Y-doped monoclinic Hf0.5Zr0.5O2 (P21/c) with Y on 6.25% of cation sites and charge-compensating vacancies on 1.56% of O sites, epitaxial constraint: polar phase (111), biaxial strain +1%, orientation of lowest energy for this phase, 1 SQS, Hf15Zr15Y2O63 by GGA-PBEsol (remark: not checked against measurements; the monoclinic phase is strongly distorted) → calculated electronic band gap (counting any defect levels) 3.89 eV
gas-phase ion-pair formation e⁻ + MoPhF5 → MoPhF4⁺ (rearranged) + F⁻ + e⁻ by ωB97M-V//ωB97X-D3(BJ) (remark: not checked against measurements; a ground state's spin is unsure) → thermodynamic threshold energy at 0 K 8.13 eV
PtAl in P2_13, No. 198, self-supporting film (orientation (110), thickness 1.72 nm), 30-layer slab, Al-terminated on both sides, surface layer 0.65 Å above the next Al/Pt layer before relaxation by r2SCAN meta-GGA → separation of atomic planes 1 and 2 from the top after relaxation 0.552 angstrom, separation of atomic planes 2 and 3 from the top after relaxation 0.596 angstrom, separation of atomic planes 3 and 4 from the top after relaxation 0.283 angstrom
H/Si0.5Ge0.5(100)-(2×1) (two H per dimer, one on each atom), PH3 adsorbed, 1.22 nm² supercell, gas pressure 10 Pa by transition-state theory on HSE06-D3(BJ)//r2SCAN+rVV10 (remark: not checked against measurements; one random arrangement of the alloy) → log10 θ_mol,eq (fractional, non-reactive) at 250 °C -7.5
CaF2(111), ligand transfer F* + Al(CH3)3 → CH3* + AlF(CH3)2, which hands CH3 to a top Ca atom (originally bonded to 7 F), simulation cell with a 1.52 nm² cross-section parallel to the surface by ωB97M-V//r2SCAN+rVV10 (remark: r2SCAN+rVV10 missed its lab check on barriers; no saddle was found; the barrier may be largely the molecule's release from another site; the ligand ends on another atom) → activation energy from the adsorbed state 2.55 eV
OH-terminated amorphous InGaZnO4 (6.9 OH nm⁻²), MoO2Cl2 adsorbed on a full inhibitor layer of aniline (bound by aniline + OH* → C6H6N* + H2O; 4.3 per nm²), less one molecule per cell,, cell footprint 1.16 nm² by transition-state theory on optB88-vdW//r2SCAN+rVV10 (remark: not checked against measurements; one patch of a glass that a learned potential made; the slab has a lower form; with estimated vibrations) → activation energy of non-dissociative desorption at 400 °C (Arrhenius) 0.96 eV, 250 °C rate constant for desorption as the intact molecule, as log10(k/s⁻¹) 7.7, 400 °C rate constant for desorption as the intact molecule, as log10(k/s⁻¹) 9.8, 550 °C rate constant for desorption as the intact molecule, as log10(k/s⁻¹) 11.1
amorphous Al2O3 with 7.2 OH per nm², reaction [C4H9O3P]H* + MoCl5 → [C4H9O3P]MoCl4* + HCl at a full inhibitor layer of butylphosphonic acid (bound by BuPO3H2 + OH* → PC4H10O3* + H2O; 5.4 per nm²), 1.11 nm² cell by r2SCAN+rVV10 (remark: not checked against measurements; a chelated product may be lower; one patch of a glass that a learned potential made; the reference layer relaxed to a lower form; the slab has a lower form) → reaction energy from the separated reactants to the separated products 0.44 eV
the (011) twin boundary in monoclinic HfO2 by r2SCAN meta-GGA (remark: may depend on the cell's size) → r_max of interstitial sites (site centre to nearest nucleus) 2.13 angstrom
inward diffusion of H at the Al-terminated Al3Ta(110) surface, 1.4 H atoms/nm², from its most stable site on the surface to that up to 2.15 Å deep by BEEF-vdW on rescaled rev-vdW-DF2 geometries (remark: not checked against measurements) → overall activation barrier E_a (not ZPE-corrected) 0.79 eV
pristine (100) surface of TiN, reaction MoCl5 → MoCl4* + Cl* at a full inhibitor layer of hexanethiol (bound by HexSH → C6H13S* + ½ H2; 5.6 per nm²), less one molecule per cell,, 1.78 nm² supercell, gas pressure 10 Pa by transition-state theory on r2SCAN+rVV10 (remark: not checked against measurements; from a constrained structure, not a true saddle; other bonds change too; the adsorbed precursor is ionized, so this holds only at about one per cell; the inhibitors move aside, over an unknown barrier; the top may be a constrained point on the way into the layer; with estimated vibrations) → log10 of the site-normalised net rate (s⁻¹) at 250 °C, parallel reactions not considered 4.1, log10 of the site-normalised net rate (s⁻¹) at 400 °C, parallel reactions not considered 4.0, log10 of the site-normalised net rate (s⁻¹) at 550 °C, parallel reactions not considered 3.4
clean W(110) surface, Mo atom (in C5MoO5; bonded to 5 C, and to 4 W of the surface) of reacted Mo(CO)6 (split into C5MoO5 (on W) and CO (on W)), coverage 0.88 × 10¹⁴ cm⁻² by r2SCAN ΔSCF on r2SCAN+rVV10 geometries (remark: its lab check passed, but had no case like this; its calibration, in a metal, may not carry over; other products may be lower; less sure for a transition metal in a compound) → Mo 3d5/2 BE (vs. E_F, one-point calibration to experiment) 227.70 eV
Al in Fm-3m, No. 225, zirconium substitutional (ZrAl) by RPBE + defect scattering theory → dilute-limit defect resistivity per at.% 5.89 μΩ cm per at.%